{"compound": "tetragonal CdInRbSb₂", "space_group": "I4̄m2, No. 119", "method": "HSEsol", "ρ_calc [g cm⁻³]": 5.61, "energy relative to the most stable decomposition products [meV atom⁻¹]": 34}
{"compound": "tetragonal B₄U", "space_group": "P4/mbm, No. 127", "lab value": "density 9.32 g/cm³ (tetragonal), cohesive energy 6.36 eV per atom (tetragonal, atomization energy from thermochemical data at 298 K)", "method": "PBE", "ρ_calc [g cm⁻³]": 9.59, "energy relative to the most stable decomposition products [meV atom⁻¹]": -86, "E_coh [eV per atom]": 6.76, "DOS(E_F) [per eV per atom]": 0.72}
{"compound": "double perovskite IrLa₂LiO₆", "method": "r2SCAN", "ρ_calc [g cm⁻³]": 7.72, "E_coh [eV per atom]": 5.94}
{"compound": "monoclinic Fe₄LiNiO₈", "space_group": "C2/m, No. 12", "method": "r²SCAN+U", "ρ_calc [g cm⁻³]": 4.87, "energy relative to the most stable decomposition products [meV atom⁻¹]": 29}
{"compound": "rhombohedral Hg₂NaO₄Y", "space_group": "R3̄m, No. 166", "method": "r2SCAN", "ρ_calc [g cm⁻³]": 6.99, "E_coh [eV per atom]": 3.73}
{"compound": "cubic Cr₂FeO₄", "space_group": "Fd3̄m, No. 227", "lab value": "density 5.054 g/cm³ (spinel, X-ray)", "method": "r2SCAN", "ρ_calc [g cm⁻³]": 5.09, "energy relative to the most stable decomposition products [meV atom⁻¹]": 8}
{"compound": "orthorhombic BeCa₂P₂", "space_group": "Pnma, No. 62", "method": "r²SCAN+rVV10", "ρ_calc [g cm⁻³]": 2.45, "energy relative to the most stable decomposition products [meV atom⁻¹]": 8, "E_coh [eV per atom]": 4.23}
{"compound": "tetragonal As₄BaKMn₄", "space_group": "P4/mmm, No. 123", "method": "r2SCAN", "ρ_calc [g cm⁻³]": 5.01, "energy relative to the most stable decomposition products [meV atom⁻¹]": 6, "E_coh [eV per atom]": 3.53, "DOS(E_F) [per eV per atom]": 0.28}
{"compound": "orthorhombic K₂P₂Pt", "space_group": "Cmcm, No. 63", "method": "PBE", "ρ_calc [g cm⁻³]": 4.08, "E_coh [eV per atom]": 3.40}
{"compound": "rhombohedral F₆HfHg", "space_group": "R3̄, No. 148", "method": "r2SCAN", "ρ_calc [g cm⁻³]": 6.30, "energy relative to the most stable decomposition products [meV atom⁻¹]": 44, "E_coh [eV per atom]": 4.62}
{"compound": "LiBeN", "space_group": "P21/c", "method": "r²SCAN+rVV10", "ρ_calc [g cm⁻³]": 2.11, "energy relative to the most stable decomposition products [meV atom⁻¹]": 43, "E_coh [eV per atom]": 4.41}
{"compound": "Li5GeN3", "space_group": "Imm2", "lab value": "Li5GeN3 (cubic, Ia-3): density 2.95 g/cm³", "method": "r2SCAN", "ρ_calc [g cm⁻³]": 3.07, "E_coh [eV per atom]": 3.51}
{"compound": "MoBe3", "space_group": "R-3m", "method": "PBE", "ρ_calc [g cm⁻³]": 5.18, "energy relative to the most stable decomposition products [meV atom⁻¹]": 232, "E_coh [eV per atom]": 4.39, "DOS(E_F) [per eV per atom]": 0.37}
{"compound": "alpha-Fe₂O₃", "lab value": "density 5.26 g/cm³ (hematite, specific gravity)", "method": "r²SCAN+U+rVV10", "ρ_calc [g cm⁻³]": 5.27, "energy relative to the most stable decomposition products [meV atom⁻¹]": -119}
{"compound": "Cs2Mn7As4Te2", "space_group": "Pmm2", "method": "r²SCAN+rVV10", "ρ_calc [g cm⁻³]": 5.18, "E_coh [eV per atom]": 3.51}
{"compound": "monoclinic Li₅O₅Ta", "space_group": "C2/m, No. 12", "method": "r2SCAN", "ρ_calc [g cm⁻³]": 4.61, "E_coh [eV per atom]": 5.26}
{"compound": "tetragonal Au₆S₂Se", "space_group": "P4₂/nnm, No. 134", "method": "r²SCAN+D4", "ρ_calc [g cm⁻³]": 9.62}
{"compound": "orthorhombic F₂HK", "space_group": "Fmm2, No. 42", "lab value": "F2HK (tetragonal, I4/mcm): density 2.37 g/cm³ (298 K)", "method": "r2SCAN", "ρ_calc [g cm⁻³]": 2.40, "E_coh [eV per atom]": 3.64}
{"compound": "monoclinic Ag₂F₈Zr", "space_group": "C2/m, No. 12", "method": "r2SCAN", "ρ_calc [g cm⁻³]": 3.97, "E_coh [eV per atom]": 4.17}
{"compound": "monoclinic H₂O₂Zn", "space_group": "Cm, No. 8", "lab value": "H2O2Zn (ε, P212121): density 3.053 g/cm³", "method": "r²SCAN+rVV10", "ρ_calc [g cm⁻³]": 4.25, "energy relative to the most stable decomposition products [meV atom⁻¹]": 5, "E_coh [eV per atom]": 3.71}
{"compound": "orthorhombic Pt₂SiTh", "space_group": "Pnma, No. 62", "method": "r2SCAN", "ρ_calc [g cm⁻³]": 14.27, "E_coh [eV per atom]": 6.64, "DOS(E_F) [per eV per atom]": 0.396}
{"compound": "orthorhombic Cl₆MgSc₂", "space_group": "Fdd2, No. 43", "method": "r2SCAN", "ρ_calc [g cm⁻³]": 2.58, "energy relative to the most stable decomposition products [meV atom⁻¹]": 68, "E_coh [eV per atom]": 4.08}
{"compound": "triclinic Mg₅(OH)₁₀·18H₂O", "space_group": "P1, No. 1", "method": "r2SCAN", "ρ_calc [g cm⁻³]": 1.86, "energy relative to the most stable decomposition products [meV atom⁻¹]": 34, "E_coh [eV per atom]": 3.75}
{"compound": "Be2AlF7", "space_group": "R-3m", "method": "r2SCAN", "ρ_calc [g cm⁻³]": 2.15, "E_coh [eV per atom]": 5.37}